Computed values

r2SCAN predicts that an In atom (bonded to 5 O; to 6 O without the defect; 3.80 Å from the defect) at interstitial H (charge -1; as a hydroxyl; nearest metals In at 2.3 Å, In at 2.5 Å, Zn at 2.5 Å, Zn at 2.6 Å and Zn at 2.7 Å) in amorphous InGaZnO_x (In/Ga/Zn molar ratio 2/1/3) (remark: such values missed their lab check, which had only other elements; a learned potential made the glass; metals trap two of the electrons, and in HSE06 such forms are almost never as stable as charge +1) has a C_Q(¹¹⁵In) of 139 MHz and a η_Q of 0.48.

r2SCAN on HSE06 geometries gives a nearest-neighbor Na_Mg–B_Mg pair in rock salt MgO (charge -1, spin 1/2, about Cs symmetry) a total net spin on boron atoms of 0.64 electrons, a total net spin on magnesium atoms of 0.07 electrons, a total net spin on sodium atoms of 0.01 electrons and a total net spin on oxygen atoms of 0.29 electrons.

r2SCAN+rVV10//rev-vdW-DF2 gives the elementary step CH3N(CH3)CH2CHNCH* + * → N(CH3)2* + CH2CHNCH* on Al-terminated NiAl(100) (remark: not checked against measurements) a reaction energy with each species adsorbed separately of -0.69 eV.

DD-PBE0 on HSE06 geometries gives W_Ga in β-Ga2O3 [C2/m, No. 12] (charge 0, spin 3/2, on the Ga site with 6 O at a mean 2.00 Å, about Cs symmetry, nucleus: Ga with 4 O at 1.83 to 1.87 Å, 3.43 Å from the atom with the most spin, mean of 2 alike) (remark: the isotropic part lacks core polarization) an A_iso(⁶⁹Ga) of 14.8 MHz and a ⁶⁹Ga anisotropic hyperfine parameter b (A∥ = a + 2b) of 0.66 MHz.

rev-vdW-DF2 gives an ordered monolayer of the thiol C7H8S (R-SH → RS* + H*, R = benzyl, H* on a surface anion) on bare α-Al2O3(0001) (2.56 molecules per nm², 1 per cell) (remark: this kind of calculation missed its lab check) a d_SAM (top uncoated-surface atom to top adsorbate atom, excl. H) of 4.1 Å.

r2SCAN+rVV10 predicts that a gain peak (mostly the antisymmetric C-H stretch of CH3 bonded to C) in the infrared difference spectrum (after less before, reacting groups only, field normal to the surface, 20 cm-1 line width) of the step Si-H* + Si(nPr)Cl3 → Si-Si(nPr)Cl2* + HCl on Si(100)-(2×1), with one H on each dimer atom (1.2 nm² cell) (remark: not checked against measurements; the product may have lower forms) has an IR intensity increase ΔI per cell, as one line of the same peak height of 15 km/mol.

r2SCAN-D4 on a saddle from the learned potential OrbMol-v2 gives the gas-phase protolysis TiCl4 + CH3C(O)OH → Ti(CH3C(O)O)Cl3 + HCl (remark: not checked against measurements; DFT didn't confirm this saddle) a relative electronic energy ΔE of the singlet TS (separated reactants as zero) of 2.5 kJ/mol.

r2SCAN predicts that Re-for-Ti substitution in amorphous Ru50Ti50 (mean over sites) (remark: a learned potential made the glass) has a QTAIM charge of Re of -0.28 e, a Bader volume of Re of 17.4 Å3, a local magnetic moment of Re of 0 Bohr magnetons and a shortest interatomic distance from Re of 2.51 Å.

HSE06 predicts that a nearest-neighbor Ta_Hf–Sr_Hf pair in HfO2 [Pca21, No. 29] (charge 0, spin 1/2, about C1 symmetry, nucleus: Hf with 7 O at 2.03 to 2.27 Å, 4.0 Å from the atom with the most spin) (remark: this charge is never the stable one; the electron may be partly the host's own; the isotropic part lacks core polarization) has a principal component of A(¹⁷⁷Hf) with the smallest absolute value of 11.4 MHz, a principal component of A(¹⁷⁷Hf) with the second-largest magnitude of 11.6 MHz and a ¹⁷⁷Hf HFC principal value A_ii (greatest in magnitude) of 25.5 MHz.

ωB97X-D3(BJ) predicts that the protonolysis reaction BBr2NH2(g) + NH3(g) → BBr(NH2)2(g) + HBr(g) has a new B–N bond length in the first product of 1.41 Å, a Mayer bond order of the new B-N bond in the first product of 1.47, a Hirshfeld charge q(B) in the first product of 0.17 e, a H-Br bond length in the second product (bond formed by the reaction) of 1.42 Å and a Mayer bond index for the H-Br bond formed in the second product of 0.99.

RPBE on r2SCAN geometries gives scandium diffusion via vacancies in Os [P63/mmc, No. 194] (on Os's site, paired with a vacancy of Os) (remark: the same calculation in r2SCAN missed its lab check on differences between solutes) an activation energy for diffusion including vacancy formation, thermal equilibrium vacancies of 5.61 eV and an E_a for diffusion at constant c_v of 2.54 eV.

PBEsol on HSE06 geometries predicts that a nearest-neighbor Cd_Ga–As_N pair in wurtzite GaN (charge 0, spin 1/2, about Cs symmetry, nucleus: Ga with 4 N at 1.93 to 1.95 Å, 4.93 Å from the atom with the most spin, mean of 2 alike) has a ⁶⁹Ga quadrupole coupling constant of -5.42 MHz and a site spin magnetisation (Voronoi-cell integration) of 0.005 electrons.

DD-r2SCAN + one-dimensional multiphonon theory with HSE06 coupling gives a nearest-neighbor V_Zn–V_O pair in wurtzite ZnO (net spin 1 μB at charge +1 and 0 μB at charge 0) (remark: the carrier changes its orbital on the way; from an extrapolated curve; near or past the s-wave limit, so it only shows fast capture; such values missed their lab check badly, and real capture can be far faster) a hole capture cross section by direct multiphonon emission at 300 K for the defect in charge state 0 of 6.3e-14 cm².

ωB97M-V//ωB97X-D3(BJ) predicts that the product complex of the gas-phase protolysis Ir(NH2)F5 + NH3 → Ir(NH2)2F4 + HF (quartet) (remark: not checked against measurements; strong spin-orbit coupling is left out) has a 298 K enthalpy referenced to the isolated reactants of -124.4 kJ/mol.

rev-vdW-DF2 predicts that the Ir(100) surface reaction Ir(cyclo[CCH2CH2CHCHCH2CH2CH])(MeCp)* → Ir(MeCp)* + cyclo[CCH2CH2CHCHCH2CH2CH]* (remark: this method puts whole depositions too far uphill; an adsorbate's ring lies on the surface, and has nearly left its metal) has a reaction energy with each species adsorbed separately of -0.31 eV.

r2SCAN with half a core hole predicts that an O atom (neighbours Ga at 1.80 Å (which has 4 O), Ga at 1.82 Å (4 O), Zn at 1.97 Å (5 O)) in amorphous Ga-Zn-O with Ga:Zn = 5:1 (defect-free, quenched sample 7, 1 eV broadening, energy scale calibrated to ZnO's measured peak) (remark: not checked against measurements; a learned potential made the glass) has an O K-edge absorption cross section at the 1st of 3 peaks of 0.98 Mb, a cross section at the 2nd of 3 maxima in the O K-edge NEXAFS of 1.07 Mb and an O K-edge XANES intensity at the top of peak 3 of 3 (as a cross section) of 0.68 Mb.

ωB97X-D3(BJ) gives the gas-phase ligand-exchange reaction CuCl + GeH4 → CuH + GeH3Cl a ΔS_r(T = 298 K, P = 1 bar) of 5.4 J/(mol K) and a ΔZPE_rxn of -4.5 kJ/mol.

LAK on r2SCAN geometries gives a Ga atom (bonded to 4 O; 3.77 Å from the defect) at an O vacancy (charge 0; the missing O was bonded to 1 Ga and 2 Zn; nearest metals Zn at 1.5 Å, Ga at 1.7 Å, Zn at 1.9 Å, Ga at 3.2 Å and In at 3.6 Å) in amorphous InGaZnO_x (In/Ga/Zn molar ratio 1/4/1) (remark: such values missed their lab check; a learned potential made the glass; includes a lasting rearrangement of the glass; the sign means little, as η is near 1) a ⁷¹Ga NMR quadrupolar coupling parameter C_Q of -24.2 MHz.

HSE06 gives a single oxygen vacancy with 2 extra H near the amorphous HfO2/amorphous SiO2 heterointerface (model 2) (0.3 Å into the amorphous HfO2 from interface 1) (remark: one site in one model; a lower structure may be missing; includes a wider rearrangement of the stack; its depth differs with its charge; not checked against measurements) a total detachment energy of 2 H to free atoms at unchanged charge state +2 of 4.71 eV and an E_bind(2 H) referenced to free atoms, positive for binding, at E_F = midgap of a-HfO2 of 4.71 eV.

LAK on r2SCAN geometries gives an In atom (bonded to 4 O; to 5 O without the defect; 2.78 Å from the defect) at an O vacancy (charge +2; the missing O was bonded to 3 In and 1 Zn; nearest metals In at 2.3 Å, Zn at 2.4 Å, In at 2.7 Å, In at 2.8 Å and In at 3.0 Å) in amorphous In-Zn-O with In:Zn = 2:1 (remark: such values missed their lab check, which had only other elements; a learned potential made the glass; includes a lasting rearrangement of the glass) a C_Q(¹¹⁵In) of -262 MHz.

r2SCAN+rVV10 gives the etch step *InBr + Br2(g) → *InBr-Br + Br (on 1 P), where Br is shared with In (Br2 splitting its Br-Br bond; once the site has reacted with 1 Br2) on InP (110) surface, no adsorbates (1.47 nm² cell) (remark: not checked against measurements; a higher saddle may lie on the way; a lower path may exist; the saddle covers only a later part of the step) a barrier height measured from the initial state of the reaction path of 0.59 eV and a saddle-point energy relative to the separated reactants of -1.85 eV.

HISS predicts that In on P's site near the interface of pseudomorphic In0.5Ga0.5As on InP(001) (8.1 Å into the InP from interface 1, at a site bonded to 4 In) (remark: one site in one model; not converged with the cell's size; the same calculation in HSE06 missed its lab check) has a defect effective U parameter centered on charge state +1 of 0.48 eV.

PBEsol gives the band of the wag of CH2 bonded to two C (one mode per cell) at the reacting site before the step O-H* + O-Si(nPr)Cl2* → (O)2Si(nPr)Cl* + HCl (earlier: Si(nPr)Cl3 binds at O-H and loses Cl as HCl) on a-SiO2 with 4.1 surface OH sites per nm² (1.5 nm² cell) (remark: not checked against measurements; one small patch, and a learned potential made the glass; rough, from few k-points) an in-plane IR intensity per cell (x + y) of 8.6 km/mol.

r2SCAN+rVV10 gives a shorted capacitor of polar (Pca21) Hf0.5Zr0.5O2 (001) between Ti-ended TiN(111) electrodes (8 cation planes thick, ordered alloy, rock-salt TiN strained to fit the film, abrupt single-domain model, polarization counted from cubic fluorite, with 1/6 O removed for each outermost cation at its top interface, at the top electrode) (remark: this method missed its lab check; a band edge is near the Fermi level in r2SCAN+rVV10, so carriers may spill into the film; includes any change in the interface's bonding) a λ_eff of 0.055 Å.

PBEsol on HSE06 geometries gives a nearest-neighbor Si_Zr–Ca_Zr pair in baddeleyite (ZrO2) (charge -1, spin 1/2, about C1 symmetry, nucleus: Si with 4 O at 1.62 to 1.69 Å, part of the defect, 3.0 Å from the atom with the most spin) (remark: this charge is never the stable one; the isotropic part lacks core polarization) a ²⁹Si a_iso of 11.5 MHz and an anisotropic HF interaction constant b for ²⁹Si (defined by A∥ = a + 2b) of -0.41 MHz.

r2SCAN predicts that a freestanding 0.57 nm (001) film of TaP [I41md, No. 109] (4 atomic layers, unlike faces with the top one Ta-terminated, with 9 F atoms/nm² adsorbed in an ordered layer on the top face, 300 K, current along the more conductive in-plane <100> axis) (remark: not checked against measurements; for the clean film: magnetic here, unlike the bulk, perhaps spuriously; for the clean film: functionals differ widely on its moments) has a G_bal/G_bal,clean along the same crystal direction of 2.15.

TASK predicts that C_i near the Al2O3/4H-SiC(0001) interface (4.0 Å into the amorphous Al2O3 from interface 2, the C face, (000-1), of 4H-SiC against Al2O3, bonded to 1 Al + 2 O at charge +2, bonded to 5 Al at charge -4) (remark: one site in one model; includes a wider rearrangement of the stack; not converged with the cell's size; the same calculation in HSE06 missed its lab check) has a defect effective U parameter centered on charge state +1 of -1.00 eV.

rev-vdW-DF2 gives the sublimation 1/2 Yb2(dme)2(C3HF6O)6(s) → YbC13F18H13O5(g) (C3HF6O has SMILES [O-]C(C(F)(F)F)C(F)(F)F) (molecular crystal, space group P21/c, 2 formula units per primitive cell, an ordered model of a disordered crystal) (remark: this method missed its lab check on differences between like compounds; this functional's sublimation energies depend on the pseudopotentials) a static-lattice sublimation energy of 184.2 kJ/mol and a sublimation enthalpy at 298 K from the static energy with a −2RT correction of 179.2 kJ/mol.

PBEsol on HSE06 geometries gives Co_Si in 3C-SiC (3C polytype, charge 0, spin 1/2, about Cs symmetry, nucleus: C with 3 Si at 1.86 to 1.90 Å and 1 Co at 1.93 Å, 1.93 Å from the atom with the most spin) (remark: another electronic state than HSE06's) an A_iso(¹³C) of -2.41 MHz, a dipolar ¹³C hyperfine coupling constant T (A∥ = a_iso + 2T) of -2.30 MHz and a site spin magnetisation (Voronoi-cell integration) of 0.027 electrons.

r2SCAN on r2SCAN+rVV10 geometries gives an N atom (bonded to 2 C and Ti, and to Ti of the surface; one of 2 alike) of intact adsorbed Ti(NMe2)4 on clean C54-TiSi2(001) (coverage 0.64 per nm²) (remark: the thin slab distorts; the surface is metastable, as it has a lower form; partly dissociated, with a bond stretched by over 18%) a Bader atomic charge q(N) in the electronic ground state of -1.26 e, a final-state partial charge on N from Bader analysis, including the charge of the core hole of -1.21 e and a core-hole-induced increase in the adsorbate's Bader electron count (overestimates CT) of 0.60.

PBEsol predicts that a single adatom of Pt at a step of type A (square microfacet) on Al(111) (remark: the adatom is metastable, as it's lower once it enters or rearranges the surface) has a total-energy difference, adatom at the base of the step minus adatom on the terrace of -1.175 eV.

DD-r2SCAN predicts that a nearest-neighbor N_O–Al_Ge pair in quartz-type GeO2 (in its lowest form at each charge) (remark: depends on the cell's size; not checked against measurements) has a defect relaxation volume in charge state +1 at E_F = E_VBM of -3.5 Å3 and a relaxation volume of the defect with charge +1, electron chemical potential at the CBM of 4.1 Å3.